DFT results

At the r2SCAN on r2SCAN+rVV10 geometries level, an unsupported (101) nanosheet comprising 8 cationic layers of orthorhombic Pca21-ZrO2 (polar axis along c, 3 H2O adsorbed on each surface per 37 Å² cell) (remark: not checked against measurements) shows a polymorph energy of the bulk from which the slab was cut, measured from the monoclinic (P21/c) bulk of 50.0 meV per cation.
According to r2SCAN+rVV10, a free-standing (011) film of 10 cation layers cut from polar orthorhombic (Pca21) Hf0.5Zr0.5O2 (polar axis c, Hf and Zr in alternate planes, bare) (remark: not checked against measurements) has a polymorph energy of the bulk from which the slab was cut, measured from the monoclinic (P21/c) bulk of 38.7 meV per cation.
At the one-shot HSE06 on r2SCAN+rVV10 orbitals and geometries level, a freestanding (110)-oriented tetragonal HfO2 (P42/nmc) thin film with a thickness of 6 cation layers (indices based on a 3.6 × 3.6 × 5.2 Å unit cell, 2×1 supercell, no adsorbates, symmetry imposed) (remark: not checked against measurements) shows a polymorph energy of the bulk from which the slab was cut, measured from the monoclinic (P21/c) bulk of 155.5 meV per cation.